Calculated properties

nickel disilicide (Fm-3m), O at a vacancy trap on the Si sublattice by r2SCAN+rVV10 on rescaled r2SCAN geometries (remark: not checked against measurements) => log₁₀ cv for 50% O trapping at 100 °C (cv in vacancies per host atom) -4.4, log₁₀ cv for 50% O trapping at 400 °C (cv in vacancies per host atom) -2.7, log₁₀ cv for 50% O trapping at 800 °C (cv in vacancies per host atom) -1.9
N5 Ta4 (I4/m), O at a vacancy trap on the Ta sublattice by r2SCAN+rVV10 on rescaled r2SCAN geometries (remark: not checked against measurements) => log₁₀ cv for 50% O trapping at 100 °C (cv in vacancies per host atom) -9.7, log₁₀ cv for 50% O trapping at 400 °C (cv in vacancies per host atom) -5.6, log₁₀ cv for 50% O trapping at 800 °C (cv in vacancies per host atom) -3.7
molybdenum mononitride (Pnma), O at a vacancy trap on the N sublattice by r2SCAN+rVV10 on rescaled r2SCAN geometries (remark: not checked against measurements; the lowest interstitial has a host atom off its site, which may take a high barrier to reach; in the undisturbed crystal it would dissolve less, bind to vacancies much more strongly and perhaps move faster) => log₁₀ cv for 50% O trapping at 100 °C (cv in vacancies per host atom) -61.2, log₁₀ cv for 50% O trapping at 400 °C (cv in vacancies per host atom) -33.9, log₁₀ cv for 50% O trapping at 800 °C (cv in vacancies per host atom) -21.2
Al1 N1 Ti2 (P63/mmc), O at a vacancy trap on the Ti sublattice by RPBE on rescaled r2SCAN geometries (remark: not checked against measurements) => log₁₀ cv for 50% O trapping at 100 °C (cv in vacancies per host atom) -3.9, log₁₀ cv for 50% O trapping at 400 °C (cv in vacancies per host atom) -2.4, log₁₀ cv for 50% O trapping at 800 °C (cv in vacancies per host atom) -1.7